Computed values

## KLuGeSe3 in P21/m
hybrid DFT (HSE06) results
calculated bandgap: 1.52 eV